Computed values

formation of CH₃N(CH₃)SiH₂GeH₃ from SiH₃N(CH₃)₂ and GeH₂ via gas-phase insertion by ωB97X-D3(BJ) → Si–H distance in the product (broken bond) 3.27 angstrom, Mayer bond order (MBO) of the cleaved Si–H bond in the product 0.00, product Si-Ge bond length (bond formed by the reaction) 2.38 angstrom, Mayer bond index for the Si-Ge bond formed in the product 0.94, product Ge-H bond length (bond formed by the reaction) 1.54 angstrom, Mayer bond index for the Ge-H bond formed in the product 0.96
the third transition state in the aqueous cleavage of the Si-H bond of Si(CH3)3-H (a cluster model of hydrogen-rich SiC or SiCO) by F⁻, 3 further explicit waters, etchant at 1 mol/L, associative path; at this point: H transfer by B3LYP-D4/C-PCM → Si–H distance to the leaving group 4.767 angstrom, abs(ν_imag) 1341 cm-1
reaction of SiH₂I₂ with SiH₂Cl₂ to form SiHCl₂SiHI₂ and H₂ in the gas phase by ωB97X-D3(BJ) → Si–H interatomic distance for the bond that reacts in the first reactant 1.48 angstrom, Mayer's bond order for the reacting silicon-hydrogen bond in the first-listed reactant 0.94, Hirshfeld charge of Si in the first reactant 0.24 e, separation between the H and Si atoms of the second reactant's reacting bond 1.47 angstrom, H-Si Mayer BO (reacting bond, reactant 2) 0.94
second transition state in the aqueous oxidation of the Si-H bond of SiH2(NH2)-H (a cluster model of hydrogen-rich nitride or polysilazane) by peracetic acid, 3 further explicit waters, etchant at 1 mol/L, multistep oxidation; at this point: H-O forms, Si-H breaks and O-O breaks by B3LYP-D4/C-PCM → Si–H distance to the leaving group 1.591 angstrom, abs(ν_imag) 624 cm-1
intermediate in the aqueous cleavage of the Si-H bond of SiH(SiH3)F-H (a cluster model of silicon) by HF, 3 further explicit waters, etchant at 1 mol/L, associative path; at this point: adduct by B3LYP-D4/C-PCM → Si–H distance to the leaving group 1.484 angstrom